formula, symmetry, case, method, remark, result, experiment
Ti2N2S, "Cmc21, orthorhombic", at 8 GPa, GGA-PBEsol, -, mean atomic volume 14.1 A^3/atom, -
Fe-Ni compound FeNi, "R-3m, rhombohedral", -, GGA-PBE, -, D(E) averaged from about 0.2 eV below to about 0.2 eV above EF 0.914 states/eV per atom; avg. Fermi velocity vF 3.434 10⁵ m/s; spin polarization near the Fermi level -61.37 %; maximum atom-resolved spin moment 2.564 Bohr magnetons; E − E(CsCl-type) -73.59 meV/atom, "Fe0.5Ni0.5 (alloy, Fm-3m): ordered moment = 2.6 μB (for Fe, neutron diffraction and magnetometry)"
Pt-Fe-Co-Ni compound PtFeCo3Ni3, "P4mm, tetragonal", -, MACE-MPA-0 (machine-learned potential), without LO-TO splitting, highest phonon wavenumber at q = 0 (without LO–TO splitting) 232 cm⁻¹, -
sodium bismuth titanate, "P4mm, tetragonal", +1.5% biaxial strain parallel to (001), PW91, -, mean atomic volume 12.7 A^3/atom, -
titanium nitride, -, -, GFN1-xTB (tight binding), -, K0 238 GPa, bulk modulus = 292 GPa
Fe-Co compound FeCo7, "P4/mmm, tetragonal", -, GGA-PBE, -, D(E) averaged from about 0.2 eV below to about 0.2 eV above EF 1.069 states/eV per atom; spin polarization near the Fermi level -65.02 %; maximum atom-resolved spin moment 2.572 Bohr magnetons, -
VSSe, -, free-standing 2D crystal, GGA-PBEsol, -, net spin moment 0.28 μB per atom, -
Ag-In compound Ag2In, "Pmm2, orthorhombic", +1.2% biaxial strain parallel to (100), PBE+D3, -, D(E) averaged from about 0.4 eV below to about 0.4 eV above EF 0.281 states/eV per atom; ⟨σ∥⟩ (tension positive) 1.305 GPa, -
L1₂-ordered Pt3Ag, -, uniaxially strained by -4.5% along [001], rSCAN, -, D(E) averaged from about 0.2 eV below to about 0.2 eV above EF 0.849 states/eV per atom; avg. Fermi velocity vF 4.385 10⁵ m/s, -
MgBiSbSe4, C2/m, -1% uniaxial strain along [100], GGA-PBE, -, mean atomic volume 28.1 A^3/atom, -
FeNbS4, P-6m2, -, r2SCAN+rVV10, -, D(E) averaged from about 0.2 eV below to about 0.2 eV above EF 0.596 states/eV per atom; spin polarization near the Fermi level 19.25 %; maximum atom-resolved spin moment 2.164 Bohr magnetons, -
silver cobalt aluminum fluoride Ag2CoAlF7, "Imma, orthorhombic", -, r²SCAN, -, maximum atom-resolved spin moment 2.770 Bohr magnetons, -